DFT results

Ge2I6Sr, neutral I-site vacancy (next to 3 Ge) in a sheet, 27-atom cell
functional: GAM
ionisation energy: 4.4 eV

K3InBr4 [I4/mmm], (100) surface, 16.3 Å film
functional: BEEF-vdW
ionisation energy: 4.9 eV

Mg2Nb2O7(010) [C2/m], 8.7 Å film
functional: hybrid DFT (HSE06)
ionisation energy: 8.1 eV

AsBaCu(100) [I41md], 4.4 Å film
functional: hybrid DFT (HSE06)
ionisation energy: 1.8 eV

Ag2RaSe4Si(010) [I222], 10.9 Å film
functional: DFT (r2SCAN)
ionisation energy: 5.1 eV

SrO2 (strontium peroxide) [Immm], (100) surface plane, 6.3 Å film
functional: HLE17
ionisation energy: 4.4 eV

Ge3SeSn2Te4(11-20) [R3m], 4.3 Å film
functional: DFT-PBEsol
ionisation energy: 4.5 eV

PS3Tl(110) [Immm], 20.5 Å film
functional: HISS
remark: doubtful: the k-points may have missed a band edge, or a crossing of bands
ionisation energy: 6.7 eV